Computed values

Q: What does PBEsol ΔSCF on r2SCAN+rVV10 geometries give for a surface Ta atom (bonded to H and 10 Ta; level with the adsorbate-free surface's top heavy atom; one of 2 alike) beside the adsorbed product of the step OMe* → H2C=O* + H* (earlier: OMe is adsorbed alone) on Ta(110) (clean surface) (adsorbate coverage of 0.81 per nm²) (remark: the product may have lower forms)?
A: The BE(Ta 4f7/2) relative to the Fermi edge with single-line experimental calibration is 21.99 eV and the Ta 4f7/2 binding energy shift relative to the substrate peak is 0.42 eV.

Task: estimate the HSE06 ΔSCF on r2SCAN+rVV10 geometries result for a Ta atom (bonded to 5 Cl, and to F of the surface) of intact adsorbed TaCl5 on β-Si3N4(0001) carrying 6.0 F nm⁻² and 6.0 NH nm⁻² (adsorbate coverage of 0.67 per nm²) (remark: its lab check passed, but had no case like this; its calibration, in a metal, may not carry over; less sure, as electrons probably drifted into a level that the hole pulls down; less sure for a transition metal in a compound).
Answer: binding energy E_b of the tantalum 4f7/2 level with respect to the vacuum level of the surface without adsorbates (calibrated to one measured line) 32.81 eV

Task: estimate the PBEsol ΔSCF on r2SCAN+rVV10 geometries result for a surface Ta atom (bonded to 3 N, and to 2 C and 2 O of the adsorbate; 0.1 Å above the adsorbate-free surface's top heavy atom) beside reacted Mo(CO)6 (split into C5MoO5 (on Ta) and CO (on Ta)) on bare θ-TaN(0001), ending in Ta (adsorbate coverage of 1.12 per nm²) (remark: its lab check passed, but had no case like this; the surface is metastable, as it has a lower form; its calibration, in a metal, may not carry over; other products may be lower).
Answer: BE(Ta 4f7/2) relative to the Fermi edge with single-line experimental calibration 23.15 eV

Task: estimate the PBEsol ΔSCF on r2SCAN+rVV10 geometries result for a Ta atom (in C6H18N3Ta; bonded to 3 N, and to 3 O of the surface) of the adsorbed product of the step O-H* + O-Ta(NMe2)4* → (O)2Ta(NMe2)3* + HNMe2 (earlier: Ta(NMe2)5 binds at O-H and loses NMe2 as HNMe2) on hydroxylated hexagonal La2O3(0001) surface at a coverage of 10.0 OH nm⁻² (adsorbate coverage of 0.83 per nm²) (remark: its lab check passed, but had no case like this; one of several forms of this termination; the surface is metastable, as it has a lower form; its calibration, in a metal, may not carry over; the product may have lower forms; a little less sure, as it converged slowly; less sure for a transition metal in a compound).
Answer: binding energy E_b of the tantalum 4f7/2 level with respect to the vacuum level of the surface without adsorbates (calibrated to one measured line) 27.65 eV

Q: What does r2SCAN ΔSCF on r2SCAN+rVV10 geometries give for a Ta atom (in C12H29N3Ta; bonded to 3 N, and to N of the surface) of the adsorbed product of the step Ta(NtBu)(NEt2)3 → Ta(NtBu)(NEt2)2* + NEt2* on clean TiN(100) (adsorbate coverage of 0.86 per nm²) (remark: its lab check passed, but had no case like this; its calibration, in a metal, may not carry over; the product may have lower forms; less sure for a transition metal in a compound)?
A: The BE(Ta 4f7/2) relative to the Fermi edge with single-line experimental calibration is 24.05 eV.

Task: estimate the PBEsol ΔSCF on r2SCAN+rVV10 geometries result for a Ta atom (in C8H24N4Ta; bonded to 4 N, and to 2 O of the surface) of the adsorbed product of the step O-H* + Ta(NMe2)5 → O-Ta(NMe2)4* + HNMe2 on hydroxylated m-HfO2(-111) with terminal and bridging OH coverages of 2.3 and 2.3 nm⁻² (adsorbate coverage of 0.76 per nm²) (remark: its lab check passed, but had no case like this; its calibration, in a metal, may not carry over; the product may have lower forms; less sure for a transition metal in a compound).
Answer: binding energy E_b of the tantalum 4f7/2 level with respect to the vacuum level of the surface without adsorbates (calibrated to one measured line) 29.61 eV

Task: estimate the PBEsol ΔSCF on r2SCAN+rVV10 geometries result for a Ta atom (bonded to 5 Cl, and to Ge of the surface) of intact adsorbed TaCl5 on clean Ge(100)-p(2×2) with buckled dimers (adsorbate coverage of 0.78 per nm²) (remark: its lab check passed, but had no case like this; its calibration, in a metal, may not carry over; less sure, as electrons probably drifted into a level that the hole pulls down; less sure for a transition metal in a compound).
Answer: binding energy E_b of the tantalum 4f7/2 level with respect to the vacuum level of the surface without adsorbates (calibrated to one measured line) 30.11 eV